First-principles data

Hf3Zr2N5 (hafnium zirconium nitride) [R-3m], neutral H_i, periodic cell with 30 atoms / DFT (PBEsol) / electronic density of states near the Fermi level (within about 0.4 eV) 0.298 states/eV per atom
intermetallic ZrCo2 [Fd-3m] / DFT (PBE) / electronic density of states near the Fermi level (within about 0.4 eV) 1.241 states/eV per atom